{"compound": "monoclinic Y2TeSeF2", "space_group": "C2/m", "method": "PET-MAD-S 1.6 (machine-learned potential)", "E_f [eV per atom]": -3.04}